First-principles data

Crystal & System & Theory & Remark & Energy barrier measured from the adsorbed state [eV] & Transition state energy with respect to the isolated reactants [eV] & Reverse barrier height E_b,rev [eV] \\
\hline
otherwise H-passivated Si(001)-2×1 surface & reaction SbH3(g) → SbH2* + H* (dissociative adsorption) at the two atoms of one dimer (bare Ge and bare Ge), 2.36 nm² cell & HSE06-D3(BJ)//r²SCAN+rVV10 with a CCSD(T) cluster correction & r2SCAN+rVV10 missed its lab check on barriers & 0.63 & -0.20 & 2.13 \\